First-principles data

CsCdP3O9 [Pnma], Li on Cd's site, in the growth that favours it most; r2SCAN with HSE06 band edges (remark: further charges may be stable); E_form (E_F at midgap) 0.02 eV
Zn2In2S5 (zinc indium sulfide) [P63mc, no. 186], hole carriers; HSE06 with spin–orbit coupling; maximum power factor per unit relaxation time (PF/τ) at 300 K 7.6 ×10¹⁰ W/(m K² s); maximum power factor per unit relaxation time (PF/τ) at 600 K 16 ×10¹⁰ W/(m K² s); maximum power factor per unit relaxation time (PF/τ) at 900 K 20 ×10¹⁰ W/(m K² s)
V2Al3 intermetallic [C2/m, no. 12]; r2SCAN; energy above the convex hull 68 meV per atom
MgIr2Si (magnesium iridium silicide) [P4/mmm, no. 123]; r2SCAN; electric field gradient V_zz at Ir 8.48 ×10²¹ V/m²; electric field gradient asymmetry η at the iridium nucleus 0.00; Ir quadrupolar coupling magnitude 167 MHz; highest-frequency Ir NQR line 83.7 MHz; electric field gradient V_zz at Si -1.48 ×10²¹ V/m²
Hf4Pd15Au intermetallic [P4/mmm, no. 123], gold-197 Mössbauer spectra; r2SCAN; quadrupolar splitting for Au 0.34 mm/s; electric field gradient V_zz at Au 3.18 ×10²¹ V/m²; electric field gradient asymmetry η at the gold nucleus 0.00
TiMo4Cr intermetallic [C2/m, no. 12]; r2SCAN with spin–orbit coupling; orbital moment per Ti atom for M ∥ [0.41 0 1] -0.004 μ_B; orbital moment per Cr atom for M ∥ [0.41 0 1] -0.006 μ_B; m_orb(Cr) for M ∥ b -0.004 μ_B
Sr12Au6N [R-3]; r2SCAN; electric field gradient V_zz at Au 14.0 ×10²¹ V/m²; electric field gradient asymmetry η at the gold nucleus 0.80; Au quadrupolar coupling magnitude 185 MHz; highest-frequency Au NQR line 102 MHz
Pd3Ag4Au [Immm]; r2SCAN; electric field gradient V_zz at Au 8.80 ×10²¹ V/m²; electric field gradient asymmetry η at the gold nucleus 0.49; Au quadrupolar coupling magnitude 116 MHz; highest-frequency Au NQR line 60.5 MHz
Hf2MoCo3 intermetallic [P63/mmc, no. 194]; r2SCAN with spin–orbit coupling; orbital magnetic moment of hafnium with spins along [120] -0.012 μ_B; Hf orbital moment for magnetization along the c axis -0.008 μ_B; Mo orbital moment for magnetization along the c axis -0.005 μ_B; Co orbital moment for magnetization along the c axis 0.085 μ_B
WMo6Cr [P4/mmm]; r2SCAN; Curie temperature (Tc) 376 K; mean-field estimate of the ordering temperature 398 K; Θ_CW 398 K; magnon band width 224 meV
C20H18O8 [P-1, no. 2]; r2SCAN+rVV10 shifted to the HSE06 gap; absorption coefficient at 589 nm from direct transitions 7.9 per μm
Ru2CuZn9 intermetallic [P4/mmm, no. 123]; r2SCAN; C11 172 GPa; C12 138 GPa
BaWTeO5F2 [P21/c], W on Te's site; r2SCAN with HSE06 band edges; (2+/1+) double donor level above the valence band 3.21 eV; (2+/1+) double donor level below the conduction band 1.32 eV; (1+/0) donor level above the valence band 3.35 eV; (1+/0) donor level below the conduction band 1.19 eV; (0/1−) acceptor level above the valence band 3.79 eV; (0/1−) acceptor level below the conduction band 0.75 eV
cesium indium pyrophosphate [P21/c, no. 14], calculated at 300 K; r2SCAN; lattice thermal conductivity κ_L 0.89 W/m·K; lattice thermal conductivity without isotope scattering 0.89 W/m·K; κ_ph with boundary scattering for 100 nm grains 0.82 W/m·K; lattice contribution to the thermal diffusivity 0.49 mm²/s; heat-capacity-weighted anharmonic phonon linewidth as a percentage of frequency 3.5
RbOsO3 (rubidium osmium oxide) [P63/mmc, no. 194], osmium-189 Mössbauer spectra; r2SCAN; Os quadrupole coupling constant -8.96 mm/s; electric field gradient V_zz at Os -12.6 ×10²¹ V/m²; electric field gradient asymmetry η at the osmium nucleus 0.00
ScSbSe3 [R3m, no. 160]; r2SCAN with spin–orbit coupling (remark: The undoped crystal's own electrons and holes change the coefficient by 10 μV/K or more up to 10¹⁸ per cm³ at 900 K, and the second set's often at heavier doping and lower temperature too. Those values hang on the gap, and on giving electrons and holes the same relaxation time. r2SCAN usually makes a gap too narrow. HSE06 gives these bands a gap of 0.98 eV); S_a (undoped, 900 K) 27 μV/K
HfS3 [P21/m]; HSE06 with spin–orbit coupling; electrical conductivity per relaxation time σ/τ of the undoped material in its most conductive direction at 900 K 0.00015 ×10¹⁸ per Ω m s; undoped σ/τ along the second-best conducting axis at 900 K 3.9e-05 ×10¹⁸ per Ω m s; intrinsic conductivity per relaxation time σ/τ at 900 K along the least conductive axis 4.5e-06 ×10¹⁸ per Ω m s
BeS [P63mc], electrons; r2SCAN with spin–orbit coupling; Seebeck coefficient S at T = 900 K and doping concentration 1e+18 cm⁻³ -615 μV/K; Seebeck coefficient S at T = 900 K and doping concentration 1e+19 cm⁻³ -417 μV/K; Seebeck coefficient S at T = 900 K and doping concentration 1e+20 cm⁻³ -224 μV/K; Seebeck coefficient S at T = 900 K and doping concentration 1e+21 cm⁻³ -78 μV/K
In12Ga6Ge (indium gallium germanide) [R-3, no. 148]; r2SCAN; energy above the convex hull 114 meV per atom
K2NpSnBr8 (potassium neptunium tin bromide) [P2/m, no. 10]; r2SCAN+rVV10; magnetic moment at the Np site 2.99 μ_B
HgCdO2 (mercury cadmium oxide) [C2/m, no. 12], chlorine replacing oxygen; r2SCAN with HSE06 band edges (remark: further charges may be stable; The perfect crystal gains by a distortion that a defect or a carrier set off in another calculation, so it is probably unstable at 0 K, and these numbers are for the undistorted form); (1+/0) donor level below the conduction band 0.07 eV
rhombohedral perovskite LAO, nitrogen-strontium pair (N(O)–Sr(La)); HSE06 (remark: N_O–Sr_La(+6) may not be converged; shallow levels aren't counted); maximum stable charge 6 e
Cs3Co2Cl8 (cesium cobalt chloride) [R-3m, no. 166]; HSE06; theoretical band gap 0.5 eV
amorphous In20Te80; r2SCAN with HSE06's shift; theoretical Tauc gap energy E_T 0.870 eV; refractive index (1550 nm) 3.931
Ti4AgAu intermetallic [P4/mmm, no. 123]; r2SCAN; electric field gradient V_zz at Au -16.8 ×10²¹ V/m²; electric field gradient asymmetry η at the gold nucleus 0.00; Au quadrupolar coupling magnitude 223 MHz; highest-frequency Au NQR line 111 MHz
Mn2HfTe4 [C2/m]; r2SCAN with spin–orbit coupling; orbital moment per Mn atom for M ∥ [0.07 0 1] 0.041 μ_B; orbital moment per Mn atom for M ∥ [1 0 0.71] 0.028 μ_B
MnAuSe2 (manganese gold selenide) [Ibam, no. 72]; r2SCAN with spin–orbit coupling; Mn orbital moment for magnetization along the c axis 0.010 μ_B
CoIn8 intermetallic [P-62m, no. 189]; r2SCAN; energy above the convex hull 58 meV per atom
La4IrNSe2 [P2/m, no. 10]; r2SCAN+rVV10; electric field gradient V_zz at Ir 40.0 ×10²¹ V/m²; electric field gradient asymmetry η at the iridium nucleus 0.26; Ir quadrupolar coupling magnitude 790 MHz; highest-frequency Ir NQR line 400 MHz
CeThIr2P2 (cerium thorium iridium phosphide) [P-3m1, no. 164]; r2SCAN; Ir quadrupolar coupling magnitude 851 MHz; highest-frequency Ir NQR line 426 MHz; electric field gradient asymmetry η at the phosphorus nucleus 0.05
Im-3m Nb(110) on I41md NbAs(001); r2SCAN+rVV10 (remark: the work of separation and contact potential missed their lab checks); W_sep 3.51 J m-2; contact potential difference 0.17 eV
2D heterostructure HfS2/BiTeCl; HSE06 with a spin-orbit shift; theoretical bandgap of BiTeCl 1.337 eV; theoretical bandgap of HfS2 2.007 eV